compound & case & functional & remark & result \\
\hline
free-standing ZrO2 slab (parent phase: polar orthorhombic Pca21, orientation: (111), cation layers: 5) & bulk P ∥ c, clean slab & one-shot HSE06 on r2SCAN+rVV10 orbitals and geometries & not checked against measurements; includes the effect of the field from its faces' net charge & excess energy per surface area (mean of both faces, relative to the crystal) 1.245 J/m²; energy relative to the bulk monoclinic (P21/c) phase 418.1 meV per cation \\
orthorhombic (Pca2_1) Hf0.5Zr0.5O2(001) ferroelectric capacitor with W(110) electrodes at zero bias & 8 cation planes thick, ordered alloy, bcc W strained to fit the film, abrupt single-domain model, polarization counted from cubic fluorite, with 1/2 O added for each outermost cation at its top interface, at the bottom electrode & LDA on r2SCAN+rVV10 geometries & the same calculation in r2SCAN+rVV10 missed its lab check; includes any change in the interface's bonding & change in the electron barrier on polarization switching (pointing away from the electrode minus toward it) -0.30 eV \\